When InRuO3 (P6_322) is calculated with r2SCAN, the formation enthalpy is -1.27 eV per atom. When LaNi2O3(NO2) (P-1) is calculated with r2SCAN+U, the calculated band gap Eg is 1.79 eV. We ran r2SCAN+U on SrLaFeTaO6 (Pc) and found that its reaction energy for O2 evolution is 6.17 eV per molecule and its mass loss as O2 in the first decomposition step is 1.4 %. We ran r2SCAN on NbCu4 (Immm) and found that its formation enthalpy is 0.04 eV per atom. When LiZn2ScS4 (P3m1) (compare: mixture) is calculated with RPBE against the same mixture relaxed again, the energy above the competing-phase mixture (RPBE) is 28 meV/atom. We ran r2SCAN+rVV10 on NdTiTe3 (Cmcm) (remark: 4f moments left out) and found that its magnetic moment is 0.00 μB/atom. We ran r2SCAN on SrLa2NiTe5 (Pmmm) and found that its magnetic moment is 0.00 μB/atom. We ran HSE06 on Nb2MoO6 (P2_1/m) and found that its calculated band gap Eg is 0.99 eV. When LaFeGeSi(061) (Cmcm) is calculated with r2SCAN, the γ_surf is 0.99 J/m^2. We ran r2SCAN+rVV10 on K4Mg2OsTaO6F6 (P3m1) and found that its volume per atom is 13.2 Å³/atom. We ran r2SCAN on LuScCr4Si4 (P4/mmm) and found that its volume per atom is 16.0 Å³/atom. We ran r2SCAN+U on CuF (Cmcm) and found that its formation enthalpy is -1.15 eV per atom. We ran r2SCAN+U on YFeSc2O6 (Pc) and found that its calculated density is 4.76 g/cm³ and its energy relative to competing phases is 35 meV/atom. We ran r2SCAN on NdRu2O5 (Pnma) and found that its formation enthalpy is -1.91 eV per atom. When GaHfSbO6 (Pnc2) is calculated with r2SCAN+rVV10, the magnetic moment is 0.00 μB/atom. We ran PBEsol+DMFT at 600 K, paramagnetic on CsNiO2 (Cmce) (double counting: following, bands: pbesol, kelvin: 600) and found that its Eg (DMFT, paramagnetic) is 2.3 eV, its maximum persistent local moment μ_loc (one Cartesian component, paramagnetic DMFT) is 2.61 Bohr magnetons and its largest unscreened (instantaneous) local moment along one axis within DMFT is 2.67 Bohr magnetons.